Q: What does DFT-r2SCAN give for Cu5Y2Ba4LiO14 in Fmm2?
A: The plasma frequency is 2.01 eV, the rms Fermi velocity is 3.25 ×10⁵ m/s, the resistivity times mean free path is 44.8 ×10⁻¹⁶ Ω m², the lowest plasma frequency is 0.21 eV, the highest plasma frequency is 3.09 eV and the resistivity times mean free path along best axis is 19.8 ×10⁻¹⁶ Ω m².

Q: What does DFT-r2SCAN give for Pb3Zr5Te in P6_3/mcm?
A: The plasma frequency is 2.11 eV, the rms Fermi velocity is 3.74 ×10⁵ m/s, the resistivity times mean free path is 43.6 ×10⁻¹⁶ Ω m², the lowest plasma frequency is 1.82 eV, the highest plasma frequency is 2.58 eV and the resistivity times mean free path along best axis is 30.8 ×10⁻¹⁶ Ω m².

Task: estimate the DFT-r2SCAN result for Hf3Ru4P4 in Immm.
Answer: plasma frequency 3.37 eV, rms Fermi velocity 4.00 ×10⁵ m/s, resistivity times mean free path 18.7 ×10⁻¹⁶ Ω m², lowest plasma frequency 2.29 eV, highest plasma frequency 3.88 eV and resistivity times mean free path along best axis 14.6 ×10⁻¹⁶ Ω m²

Q: What does DFT-r2SCAN give for Sn9In2Ba3 in Immm?
A: The plasma frequency is 3.55 eV, the rms Fermi velocity is 6.28 ×10⁵ m/s, the resistivity times mean free path is 27.0 ×10⁻¹⁶ Ω m², the lowest plasma frequency is 2.64 eV, the highest plasma frequency is 4.52 eV and the resistivity times mean free path along best axis is 17.5 ×10⁻¹⁶ Ω m².

Q: What does DFT-r2SCAN give for Ti2Co21B6 in Fm-3m?
A: The plasma frequency is 2.87 eV, the rms Fermi velocity is 1.97 ×10⁵ m/s, the resistivity times mean free path is 15.0 ×10⁻¹⁶ Ω m² and the spin polarisation of current is 51 %.

Q: What does DFT-r2SCAN give for CoScSi2 in Immm?
A: The plasma frequency is 2.99 eV, the rms Fermi velocity is 3.73 ×10⁵ m/s, the resistivity times mean free path is 22.0 ×10⁻¹⁶ Ω m², the lowest plasma frequency is 1.81 eV, the highest plasma frequency is 4.44 eV and the resistivity times mean free path along best axis is 10.6 ×10⁻¹⁶ Ω m².

Q: What does DFT-r2SCAN give for ZnIr2Y3 in P4/mmm?
A: The plasma frequency is 4.74 eV, the rms Fermi velocity is 5.77 ×10⁵ m/s, the resistivity times mean free path is 13.6 ×10⁻¹⁶ Ω m², the lowest plasma frequency is 3.69 eV, the highest plasma frequency is 5.18 eV and the resistivity times mean free path along best axis is 11.3 ×10⁻¹⁶ Ω m².

Q: What does DFT-r2SCAN give for Ga3RhLa2 in Fmmm?
A: The plasma frequency is 2.82 eV, the rms Fermi velocity is 3.27 ×10⁵ m/s, the resistivity times mean free path is 23.8 ×10⁻¹⁶ Ω m², the lowest plasma frequency is 1.94 eV, the highest plasma frequency is 3.32 eV and the resistivity times mean free path along best axis is 16.8 ×10⁻¹⁶ Ω m².

Q: What does DFT-r2SCAN give for AuAgTiZr in P4mm?
A: The plasma frequency is 3.39 eV, the rms Fermi velocity is 3.78 ×10⁵ m/s, the resistivity times mean free path is 17.4 ×10⁻¹⁶ Ω m², the lowest plasma frequency is 2.93 eV, the highest plasma frequency is 3.59 eV and the resistivity times mean free path along best axis is 15.1 ×10⁻¹⁶ Ω m².

Q: What does DFT-r2SCAN give for Al5Cu4Pd in P4/mmm?
A: The plasma frequency is 6.16 eV, the rms Fermi velocity is 9.26 ×10⁵ m/s, the resistivity times mean free path is 13.2 ×10⁻¹⁶ Ω m², the lowest plasma frequency is 4.90 eV, the highest plasma frequency is 6.70 eV and the resistivity times mean free path along best axis is 11.2 ×10⁻¹⁶ Ω m².

Task: estimate the DFT-r2SCAN result for Sc4S3 in Cmmm.
Answer: plasma frequency 2.87 eV, rms Fermi velocity 3.51 ×10⁵ m/s, resistivity times mean free path 23.0 ×10⁻¹⁶ Ω m², lowest plasma frequency 2.56 eV, highest plasma frequency 3.22 eV and resistivity times mean free path along best axis 19.8 ×10⁻¹⁶ Ω m²

Q: What does DFT-r2SCAN give for Mn2TmGe2 in I4/mmm?
A: The plasma frequency is 1.76 eV, the rms Fermi velocity is 1.92 ×10⁵ m/s, the resistivity times mean free path is 35.1 ×10⁻¹⁶ Ω m², the lowest plasma frequency is 1.62 eV, the highest plasma frequency is 2.02 eV and the resistivity times mean free path along best axis is 33.9 ×10⁻¹⁶ Ω m².

Task: estimate the DFT-r2SCAN result for Sn2AuCa3 in P4/mmm.
Answer: plasma frequency 5.45 eV, rms Fermi velocity 8.16 ×10⁵ m/s, resistivity times mean free path 15.2 ×10⁻¹⁶ Ω m², lowest plasma frequency 3.06 eV, highest plasma frequency 6.32 eV and resistivity times mean free path along best axis 11.8 ×10⁻¹⁶ Ω m²

Task: estimate the DFT-r2SCAN result for GaAg3Sr4 in Pmm2.
Answer: plasma frequency 3.05 eV, rms Fermi velocity 4.04 ×10⁵ m/s, resistivity times mean free path 24.0 ×10⁻¹⁶ Ω m², lowest plasma frequency 2.33 eV, highest plasma frequency 3.45 eV and resistivity times mean free path along best axis 19.4 ×10⁻¹⁶ Ω m²

Q: What does DFT-r2SCAN give for Al3CuPd in P3m1?
A: The plasma frequency is 5.87 eV, the rms Fermi velocity is 10.5 ×10⁵ m/s, the resistivity times mean free path is 15.1 ×10⁻¹⁶ Ω m², the lowest plasma frequency is 5.16 eV, the highest plasma frequency is 6.19 eV and the resistivity times mean free path along best axis is 13.7 ×10⁻¹⁶ Ω m².

Q: What does DFT-r2SCAN give for InTiCo2 in Fm-3m?
A: The plasma frequency is 3.64 eV, the rms Fermi velocity is 4.87 ×10⁵ m/s and the resistivity times mean free path is 19.1 ×10⁻¹⁶ Ω m².

Q: What does DFT-r2SCAN give for AgIr5S8 in F-43m?
A: The plasma frequency is 1.20 eV, the rms Fermi velocity is 1.54 ×10⁵ m/s, the resistivity times mean free path is 57.7 ×10⁻¹⁶ Ω m² and the spin polarisation of current is 100 %.

Task: estimate the DFT-r2SCAN result for Y6P2NS3 in C2/m.
Answer: plasma frequency 3.43 eV, rms Fermi velocity 5.50 ×10⁵ m/s, resistivity times mean free path 24.4 ×10⁻¹⁶ Ω m², lowest plasma frequency 3.24 eV, highest plasma frequency 3.65 eV and resistivity times mean free path along best axis 21.7 ×10⁻¹⁶ Ω m²

Q: What does DFT-r2SCAN give for AlGaIrCo in F-43m?
A: The plasma frequency is 4.58 eV, the rms Fermi velocity is 6.66 ×10⁵ m/s and the resistivity times mean free path is 16.3 ×10⁻¹⁶ Ω m².

Task: estimate the DFT-r2SCAN result for Al2Ca5 in R-3m.
Answer: plasma frequency 1.13 eV, rms Fermi velocity 2.62 ×10⁵ m/s, resistivity times mean free path 125 ×10⁻¹⁶ Ω m², lowest plasma frequency 1.00 eV, highest plasma frequency 1.19 eV and resistivity times mean free path along best axis 123 ×10⁻¹⁶ Ω m²

Task: estimate the DFT-r2SCAN result for Ga6Mg2La in Immm.
Answer: plasma frequency 3.65 eV, rms Fermi velocity 5.74 ×10⁵ m/s, resistivity times mean free path 23.1 ×10⁻¹⁶ Ω m², lowest plasma frequency 3.27 eV, highest plasma frequency 3.94 eV and resistivity times mean free path along best axis 21.2 ×10⁻¹⁶ Ω m²

Q: What does DFT-r2SCAN give for Ti2ZrH4 in Fd-3m?
A: The plasma frequency is 0.77 eV, the rms Fermi velocity is 2.71 ×10⁵ m/s and the resistivity times mean free path is 250 ×10⁻¹⁶ Ω m².

Task: estimate the DFT-r2SCAN result for La8CuAl2 in C2/m.
Answer: plasma frequency 2.12 eV, rms Fermi velocity 2.51 ×10⁵ m/s, resistivity times mean free path 29.7 ×10⁻¹⁶ Ω m², lowest plasma frequency 1.91 eV, highest plasma frequency 2.37 eV and resistivity times mean free path along best axis 25.4 ×10⁻¹⁶ Ω m²

Q: What does DFT-r2SCAN give for CuPt3La4 in Pmm2?
A: The plasma frequency is 4.51 eV, the rms Fermi velocity is 4.97 ×10⁵ m/s, the resistivity times mean free path is 12.7 ×10⁻¹⁶ Ω m², the lowest plasma frequency is 3.69 eV, the highest plasma frequency is 5.33 eV and the resistivity times mean free path along best axis is 9.29 ×10⁻¹⁶ Ω m².

Q: What does DFT-r2SCAN give for Ta3Hf2Ge4 in P2_1/c?
A: The plasma frequency is 3.41 eV, the rms Fermi velocity is 4.89 ×10⁵ m/s, the resistivity times mean free path is 21.8 ×10⁻¹⁶ Ω m², the lowest plasma frequency is 3.14 eV, the highest plasma frequency is 3.66 eV and the resistivity times mean free path along best axis is 19.5 ×10⁻¹⁶ Ω m².

Task: estimate the r2SCAN+rVV10 result for BiPtNi in P-3m1.
Answer: plasma frequency 3.88 eV, rms Fermi velocity 4.41 ×10⁵ m/s, resistivity times mean free path 16.7 ×10⁻¹⁶ Ω m², lowest plasma frequency 2.74 eV, highest plasma frequency 4.33 eV and resistivity times mean free path along best axis 13.8 ×10⁻¹⁶ Ω m²

Task: estimate the r2SCAN+rVV10 result for Bi3Sn2In7 in P2/m.
Answer: plasma frequency 5.88 eV, rms Fermi velocity 9.01 ×10⁵ m/s, resistivity times mean free path 13.7 ×10⁻¹⁶ Ω m², lowest plasma frequency 5.37 eV, highest plasma frequency 6.39 eV and resistivity times mean free path along best axis 12.1 ×10⁻¹⁶ Ω m²

Task: estimate the DFT-r2SCAN result for AuMn2Ti3 in P4/mmm.
Answer: plasma frequency 3.90 eV, rms Fermi velocity 3.35 ×10⁵ m/s, resistivity times mean free path 11.8 ×10⁻¹⁶ Ω m², lowest plasma frequency 1.77 eV, highest plasma frequency 4.61 eV and resistivity times mean free path along best axis 8.64 ×10⁻¹⁶ Ω m²

Q: What does DFT-r2SCAN give for ScNbP in Pnma?
A: The plasma frequency is 2.90 eV, the rms Fermi velocity is 3.60 ×10⁵ m/s, the resistivity times mean free path is 21.7 ×10⁻¹⁶ Ω m², the lowest plasma frequency is 2.20 eV, the highest plasma frequency is 3.37 eV and the resistivity times mean free path along best axis is 15.1 ×10⁻¹⁶ Ω m².

Task: estimate the DFT-r2SCAN result for AlMo2 in P-3m1.
Answer: plasma frequency 5.95 eV, rms Fermi velocity 6.72 ×10⁵ m/s, resistivity times mean free path 9.75 ×10⁻¹⁶ Ω m², lowest plasma frequency 5.26 eV, highest plasma frequency 6.26 eV and resistivity times mean free path along best axis 8.95 ×10⁻¹⁶ Ω m²

Task: estimate the DFT-r2SCAN result for BaNiIn3 in I4mm.
Answer: plasma frequency 4.57 eV, rms Fermi velocity 5.85 ×10⁵ m/s, resistivity times mean free path 14.6 ×10⁻¹⁶ Ω m², lowest plasma frequency 4.15 eV, highest plasma frequency 4.76 eV and resistivity times mean free path along best axis 13.2 ×10⁻¹⁶ Ω m²

Task: estimate the DFT-r2SCAN result for Ni12Co5Fe in Cmmm.
Answer: plasma frequency 6.23 eV, rms Fermi velocity 4.45 ×10⁵ m/s, resistivity times mean free path 8.11 ×10⁻¹⁶ Ω m², lowest plasma frequency 6.00 eV, highest plasma frequency 6.40 eV and resistivity times mean free path along best axis 7.26 ×10⁻¹⁶ Ω m²